Calculations on trigonal Fe3Pt2Ni5 (P3m1, #156) with DFT (PBEsol) yield a mass density of 11.89 g/cc, a mean NN distance of 2.481 Å, a lattice constant a of 2.585 Å, a lattice constant c of 20.54 Å and a Pt-site bond length averaged over the 12 nearest neighbours of 2.622 Å.
With DFT (r2SCAN), we obtain for rhombohedral ZnIrH6 (R-3, #148) a mass density of 7.176 g/cc, a mean NN distance of 1.685 Å, a lattice constant a of 4.591 Å, a lattice constant c of 10.03 Å and a H-site bond length averaged over the 2 nearest neighbours of 1.742 Å.
With DFT (r2SCAN), we obtain for rhombohedral LaCrSe3 (R-3, #148) a mass density of 6.046 g/cc, a mean NN distance of 2.620 Å, a lattice constant a of 7.185 Å, a lattice constant c of 15.77 Å and a Se-site bond length averaged over the 2 nearest neighbours of 2.537 Å.
Calculations on tetragonal ZnAc2O4 (I4/mmm, #139) with DFT (PBEsol) yield a mass density of 9.479 g/cc, a mean NN distance of 2.213 Å, a lattice constant a of 3.938 Å, a lattice constant c of 13.18 Å and a Zn-site bond length averaged over the 4 nearest neighbours of 1.969 Å.
With DFT (r2SCAN), we obtain for monoclinic Fe3In4 (C2/m, #12) a mass density of 7.645 g/cc, a mean NN distance of 2.643 Å, a lattice constant a of 12.70 Å, a length of lattice vector b of 4.298 Å, a lattice constant c of 5.352 Å and an angle β between the conventional lattice vectors a and c of 111.2 degrees.
Calculations on tetragonal ordered Ta0.5Nb0.5 (P4/nmm, #129) with DFT (r2SCAN) yield a mass density of 12.63 g/cc and a mean NN distance of 2.855 Å.
Calculations on orthorhombic MgGa2SiAs4 (Aem2, #39) with hybrid DFT (HSE06) yield a mass density of 4.409 g/cc, a mean NN distance of 2.406 Å, a lattice constant a of 8.029 Å, a length of lattice vector b of 7.986 Å and a lattice constant c of 11.55 Å.
Calculations on tetragonal ordered SrMg0.5Hg0.5As2 (I-4m2, #119) with DFT (r2SCAN) yield a mass density of 5.863 g/cc, a mean NN distance of 2.905 Å, a lattice constant a of 4.171 Å, a lattice constant c of 22.79 Å and a Sr-site bond length averaged over the 8 nearest neighbours of 3.259 Å.